Computed values

HSE run on amorphous Si3N4, Ni on Si's site (remark: this method missed its lab check in oxides; a learned potential made the glass; only 2 of 6 sites gave a value) finished: standard deviation of the vertical 0 → -1 trap level above the valence band edge, taken over sites = 2.04 eV
HSE run on glassy silicon-nitrogen-oxygen (36.4 at.% Si, 18.2 at.% N and 45.5 at.% O), point defect Si_O (remark: this method missed its lab check in oxides; a learned potential made the glass; HSE06 spreads holes too much in silica) finished: standard deviation of the vertical +2 → +1 trap level above the valence band edge, taken over sites = 0.55 eV, standard deviation of the vertical +1 → 0 trap level above the valence band edge, taken over sites = 0.43 eV, standard deviation of the vertical 0 → +1 trap level above the valence band edge, taken over sites = 0.68 eV, standard deviation of the vertical -1 → 0 trap level above the valence band edge, taken over sites = 0.54 eV, standard deviation of the vertical -2 → -1 trap level above the valence band edge, taken over sites = 0.64 eV